DFT results

Task: estimate the HSE06 on r2SCAN geometries result for an O atom (bonded to 1 In and 2 Ga; 2.76 Å from the defect) at an O vacancy holding one H (charge -1; as H on metal; the missing O was bonded to 3 In; nearest metals In at 1.6 Å, In at 2.1 Å, Ga at 3.1 Å, In at 3.5 Å and In at 3.6 Å) in amorphous InGaO_x (In/Ga = 1/1) (remark: such values missed their lab check; a learned potential made the glass; it may ionize in a larger cell; metals trap two of the electrons, and in HSE06 such forms are almost never as stable as charge +1).
Answer: nuclear quadrupole coupling constant C_Q of ¹⁷O 6.38 MHz

Q: What does r2SCAN+rVV10 give for a cluster of 4 Ni atoms on α-cristobalite SiO2(101) with 4.9 surface F per nm² (lowest form found, unreacted with the surface) (remark: this method missed its lab check; rests on an intact structure that is metastable against reacting with the surface)?
A: The E_2 + E_2 − E_N (adsorbed clusters, N the total number of atoms) is 2.88 eV.